Within r2SCAN, the (110) facet of BeS (P42/mnm, tetragonal) (outermost layer half a layer of Be2S2, subsurface Be, from the bulk band edges) is found to have a conduction band minimum below the vacuum level of 2.93 eV.
The (110) surface of beta-Mn2V2O7 (C2/m) (ending in O over O and Mn) was studied in r2SCAN+U, where its mean tensile surface stress (τ_11 + τ_22)/2 equals 1.9 N/m.